When the (1 0 0) face of In₅Rh₂ (C2/m, No. 12) (t_film = 13.2 Å) is calculated with r2SCAN meta-GGA, the mean nearest-neighbour distance is 2.716 Å, the slab thickness between the outermost nuclei is 11.50 Å and the minimum nearest-neighbour distance is 2.591 Å.

We ran WC on Zr_Ti in In₅Ti₂ (P4/mbm, No. 127) (12.5% Zr-doped) and found that its N(E) within ~0.4 eV of EF is 0.670 states/eV per atom.

We ran HSE06 hybrid DFT on Na₅SbO₅ (C2/m, No. 12) and found that its Na–neighbour distance averaged over the 4 closest atoms is 2.314 Å.

We ran DFT (PBEsol) on neutral V_Rh in In₄Pd₂Rh (I4/mmm, No. 139) (28-atom host supercell) and found that its N(E) within ~0.4 eV of EF is 0.443 states/eV per atom.

We ran DFT (PBEsol) on Pt_Ni in NiIr₇ (Fm-3m, No. 225) (1 of 4 replaced) and found that its lattice parameter a is 7.618 Å, its average distance from the impurity site to the 12 nearest atoms is 2.721 Å and its relative variation of the volume per atom is 0.649 %.

When neutral V_C in AlNbC (P4/nmm, No. 129) (48-atom host supercell) is calculated with vdW-DF3-opt2, the N(E) within ~0.4 eV of EF is 0.460 states/eV per atom.

We ran SevenNet-l3i5 (machine-learned potential) on neutral Se_S in W₃NbS₂Se₆ (Imm2, No. 44) (vs. pure elements, 24 atoms/cell) (remark: doubtful: it includes the strain energy of another functional's geometry) and found that its energy of formation is 0.36 eV.

We ran AM05 on SrLiP (P6₃/mmc, No. 194) and found that its calculated minimum direct band gap is 1.388 eV.

When W₄V₂CN₅ (P3m1, No. 156) is calculated with DFT-LDA, the N(E) within ~0.4 eV of EF is 0.367 states/eV per atom.

When a neutral Pt vacancy in YPt2Zn (P4/mmm) (32-atom cell, from the pure elements) is calculated with OFR2 (remark: doubtful: it includes the strain energy of another functional's geometry), the energy of formation is 1.73 eV.

We ran HSE06 hybrid DFT on the (10-10) face of Al₄NiCo₂Rh (R-3m, No. 166) (t_film = 3.5 Å) and found that its calculated bandgap energy is 0.00 eV.

We ran DFT (PBEsol) on Pd_Ni in Au₂NiFe (P4mm, No. 99) (1 of 8 replaced) and found that its substitution energy E_sub is -0.21 eV.

When a neutral Sn-on-Si antisite in SnGeSi2O8 (P-4) (24-atom cell) is calculated with HISS, the calculated largest energy gap near the Fermi level is 6.215 eV and the calculated energy gap between occupied and unoccupied states is 6.215 eV.

When neutral V_Se (site 2 of 4) in MoWTa₂Se₈ (P-6m2, No. 187) (36-atom host supercell) is calculated with rVV10, the N(E) within ~0.4 eV of EF is 0.433 states/eV per atom.

We ran r2SCAN meta-GGA on Ge substituting for O in rock-salt CaO (Fm-3m) (12.5% Ge) and found that its total magnetic moment per cell is 2 Bohr magnetons and its largest single-site spin moment (m_max) is 0.851 Bohr magnetons.

We ran r2SCAN meta-GGA on As_S (site 2 of 4) in TiHfS₂Se₂ (P3m1, No. 156) (1 of 12 replaced) (remark: doubtful: it includes the strain energy of another functional's geometry) and found that its substitution energy E_sub is 2.82 eV.

When Bi substituting for Sb in LaNiSb (P63/mmc) (1 in 8) is calculated with r2SCAN+SOC, the N(E) within ~0.4 eV of EF is 0.511 states/eV per atom.

We ran HSE06 hybrid DFT on neutral V_F in NaK₃P₂O₆F₂ (P-3m1, No. 164) (42-atom host supercell) and found that its average displacement of first-nearest-neighbor atoms away from the defect site is -0.140 Å and its maximum host-atom displacement Δr_max is 0.140 Å.

We ran r2SCAN+SOC on the (0 1 0) face of Sn₂Au₄La₃ (C2/m, No. 12) (t_film = 7.0 Å) and found that its N(E) within ~0.2 eV of EF is 0.487 states/eV per atom.

When the (1 0 1) face of Sr₂SbBr (I4₁/amd, No. 141) (t_film = 11.6 Å) is calculated with DFT (PBEsol), the VBM depth below vacuum is 2.99 eV.

We ran DD-r2SCANH on SnNa₂I₂Cl₂ (Cmmm, No. 65) and found that its calculated bandgap energy is 3.33 eV.

We ran vdW-DF on La6GeTe5 (C2/m) and found that its N(E) within ~0.4 eV of EF is 0.609 states/eV per atom.

We ran r2SCAN meta-GGA on V₂GeO₆ (C2/m, No. 12) and found that its net magnetization is 0.22 μB/atom.

When NbTiSr₂B₈ (Immm, No. 71) is calculated with PET-OMat-S (machine-learned potential), the compression modulus is 169 GPa.